beta-InSe in P63/mmc, electrons; r2SCAN + SOC; peak τ-scaled power factor σS²/τ at 900 K 15 ×10¹⁰ W/(m K² s)